Simulation summary

Within HSE, SnSe2 in P6222 is found to have a calculated minimum direct band gap of 0.890 eV. Measurements on SnSe2 (CdI2 type, P-3m1) find a smallest direct gap of 1.62 eV (single crystal, 300 K, forbidden direct transitions, optical absorption edge).
ScZnAlO₄ in R3m, No. 160 was studied in GGA-PBE, where its calculated widest band gap in the vicinity of the Fermi level equals 3.451 eV and its calculated highest occupied to lowest unoccupied eigenvalue gap equals 3.451 eV.
Within r²SCAN, MgZn₇O₈ in Fm3̄m, No. 225 (remark: doubtful: it includes the strain energy of another functional's geometry) is found to have an alloy formation enthalpy from the Fm3̄m parent compounds ZnO and MgO of -0.892 meV/atom.
Within HSE06+D4, defect stannite ZnGa₂S₄ (101) (film thickness 4.6 Å) is found to have a calculated bandgap energy of 3.16 eV.
Cu3AgI4 in P-43m was studied in SCAN, where its calculated widest band gap in the vicinity of the Fermi level equals 1.415 eV and its calculated highest occupied to lowest unoccupied eigenvalue gap equals 1.415 eV.
Bi₂InSbTe₄Se₂ in Cm, No. 8 was studied in PET-OMat-S+D3(BJ) (machine-learned potential), where its formation energy per atom equals -0.26 eV atom⁻¹.
An oxygen-for-germanium substitution in zinc-blende SiGe (site fraction 1/16) was studied in GGA-PBE (remark: doubtful), where its substitution energy equals -0.90 eV.
FeB-type HfSi was studied in GGA-PBE, where its density of states within about 0.4 eV of the Fermi energy equals 0.284 states/eV per atom.
Ga₃AsSb₂ (100) in I4̄m2, No. 119 (film thickness 4.2 Å) was studied in LDA, where its avg. NN distance rNN equals 2.491 angstrom, its separation of the film's two opposite outermost atomic planes equals 3.091 angstrom and its shortest interatomic contact equals 2.380 angstrom.
Within GGA-PBE, a (112̄0)-oriented slab of Ni₂AsI (≈8-Å-thick layer with the outermost I substituted by Br, indices in the ordered crystal's lattice basis) is found to have a vacuum work function of 5.19 eV.
Within r²SCAN+D4, CsNC in Amm2, No. 38 is found to have a formation energy per atom of -0.42 eV atom⁻¹. Experiment gives CsNC (Pm-3m) a formation enthalpy of -27 kcal/mol (298 K).
Within HSE06@PBE, a sheet of Mg2ZnCl6 in C2/m (2 layers) is found to have a CBM depth below vacuum of 2.76 eV.